DFT results

crystal  space group  case  method  remark  result
Mo3Ge4Si2  C2/m  As substituting for Ge (next to 3 Ge, 5 Mo and 2 Si), 1 in 12  PET-OMAD-S (machine-learned potential)  -  substitution energy 0.20 eV
Ti₆Ni₂N  C2/m  -  r2SCAN meta-GGA  -  formation energy -0.67 eV/atom
tantalum disulphide  R3̄m  O-on-S substitution (O_S), 5.56% O  r2SCAN+D3(BJ)  doubtful: a reported test of magnetic order or of stability may not show what is said of it  density of states within about 0.4 eV of the Fermi level 0.356 states/eV per atom
Rh₂B  Pnma  -  r2SCAN+D3(BJ)  -  formation energy -0.23 eV/atom
LaBS₃  P2₁/m  -  r2SCAN meta-GGA  -  formation energy -1.52 eV/atom
Mg₆IrPd₂  P3̄m1  neutral vacant Mg site (Va_Mg) (next to 1 Ir, 3 Mg and 3 Pd), 36-atom cell, from the pure elements  DFT (PBEsol)  -  formation energy 0.56 eV
CsCu₃S₂  P3̄m1  -  HSE06 hybrid DFT  -  calculated widest gap near the Fermi level 2.854 eV; calculated gap between filled and empty levels 2.854 eV
CaPdIn2  -  (001) film, about 8 Å thick, with Cd for the outermost In  vdW-DF-cx  -  density of states within about 0.2 eV of the Fermi level 0.478 states/eV per atom
Hf₃Ti₃CoSb₂  P6̄2m  -  DFT (PBEsol)  -  bulk modulus 132 GPa
(101̄1) PtCu₆ surface  R3̄m  6.9 Å film  r2SCAN meta-GGA  -  mean distance to the nearest neighbour 2.385 Å; distance between the film's outermost nuclei 5.841 Å; shortest distance between two atoms 2.332 Å
Al7P6As  Imm2  neutral Al-on-P antisite (site 2 of 3), 28-atom cell, from the pure elements  HSE06 hybrid DFT  doubtful: it includes the strain energy of another functional's geometry  formation energy 4.73 eV
BaZnGa  P6₃/mmc  -  vdW-DF2  -  density of states within about 0.4 eV of the Fermi level 0.854 states/eV per atom
In3Al2P3As2  Imm2  -  DFT (PBEsol)  -  volume 24.3 Å³/atom
YMn3Al4O12  Im-3  Zn substituting for Mn, 1 in 6  DFT (PBEsol)  not the ground state; doubtful  net spin moment of the cell 19 μB
Pb₈Sn₂Se₅Te₅  P1  S-on-Se substitution (S_Se) (site 3 of 5), 1 in 10  r2SCANh  -  calculated widest gap near the Fermi level 0.851 eV; calculated gap between filled and empty levels 0.851 eV
Ti₃MoCo₂Si₂Ge  Pm  -  SevenNet-0 (machine-learned potential)  -  formation energy -0.75 eV/atom
Hf4AuGeN2  P-6m2  (11-20) surface, 4.8 Å film  HSE06 hybrid DFT  -  density of states within about 0.2 eV of the Fermi level 0.461 states/eV per atom
BaSbAs₂  C2/m  Bi-on-Sb substitution (Bi_Sb), 1 in 8  r2SCAN meta-GGA  -  lattice constant a 10.39 Å; lattice constant b 8.064 Å; lattice constant c 6.302 Å; mean distance from the doped site to its 3 nearest neighbours 2.799 Å; change in volume per atom 0.415 %
(112̄0) Y₂CN₂O₂ surface  P3̄m1  7.4 Å film  HSE12  -  calculated band gap 4.46 eV
Mg₅Zn  Pmmm  Cd-on-Zn substitution (Cd_Zn), 1 in 12  DFT (PBEsol)  -  density of states within about 0.4 eV of the Fermi level 0.392 states/eV per atom
HfTi₂In  P4/mmm  Zn-on-In substitution (Zn_In), 1 in 8  rev-vdW-DF2  doubtful: it includes the strain energy of another functional's geometry  substitution energy 0.16 eV
Sc₂Rh₃Sn₂  R3m  Bi-on-Sn substitution (Bi_Sn) (11-fold site), 1 in 8  TM  -  density of states within about 0.4 eV of the Fermi level 0.362 states/eV per atom
Zr2PdGe2  C2/m  Sn substituting for Ge (next to 1 Ge, 3 Pd and 5 Zr), 1 in 12  r2SCAN meta-GGA  -  lattice constant a 10.38 Å; lattice constant b 4.058 Å; lattice constant c 9.758 Å; mean distance from the doped site to its 9 nearest neighbours 2.824 Å; change in volume per atom 1.623 %
BaPbSrCaTe₄  P2/m  -  r2SCAN meta-GGA  -  formation energy -1.60 eV/atom
Ti₂WGe₂  P4/mbm  neutral vacant Ti site (Va_Ti), 30-atom cell  DFT (PBEsol)  -  density of states within about 0.4 eV of the Fermi level 0.486 states/eV per atom
(100) Sn₃Sb₂As surface  I4/mmm  8.5 Å film  HSE12  -  calculated band gap 0.00 eV
Ti₄BiN₂S  P6̄m2  -  MS0  -  density of states within about 0.4 eV of the Fermi level 0.485 states/eV per atom
Y₃Pd₂  R3̄  -  HSE06 hybrid DFT  -  density of states within about 0.4 eV of the Fermi level 0.808 states/eV per atom
D019 Ti3In  P63/mmc  Cd substituting for In, 1 in 6  PET-OMat-S (machine-learned potential)  -  substitution energy 0.69 eV
AuBi₂As  R3m  -  OFR2  doubtful: it includes the strain energy of another functional's geometry  formation energy 0.06 eV/atom
(110) Hf₂Nb₂CN₃ surface  P2/m  5.3 Å film  DFT (PBEsol)  -  density of states within about 0.2 eV of the Fermi level 0.325 states/eV per atom
In2GaTe2Se  I4mm  (100) surface, 6.3 Å film  DFT-LDA  -  work function 4.79 eV